Computed values

Crystal  Space group  Theory  Result  experimental value
CrCdSe₂  I2₁2₁2₁  r2SCAN  density 5.35 g/cm^3; decomposition energy (negative if stable) 135 meV atom⁻¹; cohesive energy of the solid 3.01 eV atom⁻¹  -
TiP-type zirconium monoarsenide  P6₃/mmc  r2SCAN  density 6.73 g/cm^3; decomposition energy (negative if stable) -221 meV atom⁻¹; cohesive energy of the solid 5.61 eV atom⁻¹; density of states at the Fermi level 0.34 per eV per atom  -
Ba₂LiNF₂  Immm  r2SCAN  density 4.40 g/cm^3; decomposition energy (negative if stable) 114 meV atom⁻¹; cohesive energy of the solid 4.29 eV atom⁻¹  -
ZnRb₂GeO₄  Cmc2₁  r2SCAN  density 4.43 g/cm^3; decomposition energy (negative if stable) 8 meV atom⁻¹; cohesive energy of the solid 4.12 eV atom⁻¹  -
mercurous molybdate  P2/c  r2SCAN  density 6.88 g/cm^3; cohesive energy of the solid 3.91 eV atom⁻¹  -
W₂Nb₃TiO₇  Pmmm  r2SCAN  density 8.94 g/cm^3; decomposition energy (negative if stable) 447 meV atom⁻¹; cohesive energy of the solid 6.58 eV atom⁻¹; density of states at the Fermi level 0.43 per eV per atom  -
yttrium phosphate  Cmcm  r2SCAN  density 4.21 g/cm^3; decomposition energy (negative if stable) 25 meV atom⁻¹; cohesive energy of the solid 6.42 eV atom⁻¹  YPO4 (I41/amd): density = 4.31 g/cm³
InTlSeS  P6₃/mmc  r2SCAN+rVV10  density 7.09 g/cm^3; decomposition energy (negative if stable) 17 meV atom⁻¹; cohesive energy of the solid 3.37 eV atom⁻¹  -
BeKSb  P6̄m2  r2SCAN  density 3.39 g/cm^3; cohesive energy of the solid 2.76 eV atom⁻¹  -
CaWO4  I41/a  r2SCAN+rVV10  density 6.24 g/cm^3; decomposition energy (negative if stable) -135 meV atom⁻¹; cohesive energy of the solid 6.58 eV atom⁻¹  density = 6.1 g/cm³ (scheelite, specific gravity)
Nb₄BaO₆  P4/mmm  r2SCAN  density 6.96 g/cm^3; decomposition energy (negative if stable) -3 meV atom⁻¹; cohesive energy of the solid 6.74 eV atom⁻¹; density of states at the Fermi level 0.21 per eV per atom  -
Mo₃VLiO₁₂  P1  r2SCAN+rVV10  density 4.49 g/cm^3; decomposition energy (negative if stable) 33 meV atom⁻¹; cohesive energy of the solid 5.65 eV atom⁻¹  -